Computed values

ScNbN$_2$ [R-3m] / r2SCAN / shear modulus: 162 GPa / E-modulus: 405 GPa
Sc$_8$Ti$_9$RhB$_{36}$ [R-3m] / r2SCAN / shear modulus: 230 GPa / E-modulus: 516 GPa
SrRh$_2$Ga$_3$ [Cmcm] / r2SCAN / shear modulus: 45 GPa / E-modulus: 118 GPa
Cr$_4$GaAlC$_2$ [P-6m2] / r2SCAN / shear modulus: 127 GPa / E-modulus: 304 GPa
GeSi$_3$O$_8$ [P3$_2$21] / r2SCAN / shear modulus: 39 GPa / E-modulus: 90 GPa
Sc$_2$MgO [R-3m] / r2SCAN+rVV10 / shear modulus: 42 GPa / E-modulus: 108 GPa
Ba$_3$Al$_2$P$_4$ [C2/c] / r2SCAN+rVV10 / shear modulus: 23 GPa / E-modulus: 59 GPa
HgGaAlS$_4$ [I-4] / r2SCAN / shear modulus: 23 GPa / E-modulus: 58 GPa
Ni7Si3 [C2/m] / r2SCAN / shear modulus: 77 GPa / E-modulus: 206 GPa
AcTe [Fm-3m] / LDA / shear modulus: 21 GPa / E-modulus: 56 GPa
Gd3LuMo6O24 [P1] / r2SCAN / shear modulus: 27 GPa / E-modulus: 72 GPa
PbSb$_2$Te$_4$ [R-3m] / r2SCAN+rVV10 / shear modulus: 22 GPa / E-modulus: 54 GPa
Mg$_2$ZnO$_3$ [Immm] / r2SCAN+rVV10 / shear modulus: 113 GPa / E-modulus: 281 GPa
YMgO [Cmce] / r2SCAN / shear modulus: 22 GPa / E-modulus: 59 GPa
Ag$_2$TeS$_3$ [Cc] / r2SCAN+rVV10 / shear modulus: 12 GPa / E-modulus: 32 GPa
Rh2NdP [Cmcm, no. 63] / r2SCAN / shear modulus: 65 GPa / E-modulus: 172 GPa
Sc$_2$Cu$_3$Si [P6$_3$/mmc] / r2SCAN / shear modulus: 76 GPa / E-modulus: 189 GPa
AcNi$_2$Ge [R-3m] / r2SCAN / shear modulus: 30 GPa / E-modulus: 82 GPa
FeSbS [P21/c] / r2SCAN / shear modulus: 105 GPa / E-modulus: 247 GPa
Sr2CdO3 [Immm] / r2SCAN / shear modulus: 48 GPa / E-modulus: 125 GPa
Fe$_3$B$_2$ [P4/mbm] / r2SCAN / shear modulus: 159 GPa / E-modulus: 389 GPa
CuGaTe$_2$ (copper gallium telluride) [P-4m2] / r2SCAN / shear modulus: 28 GPa / E-modulus: 71 GPa; vs experimental value: CuGaTe2 (chalcopyrite, I-42d): Young's modulus 60.4 GPa (ultrasound)
Ga5As3Te3 [Pmm2] / r2SCAN+rVV10 / shear modulus: 33 GPa / E-modulus: 81 GPa
MgMnB$_2$O$_5$ [P-1] / r2SCAN / shear modulus: 52 GPa / E-modulus: 136 GPa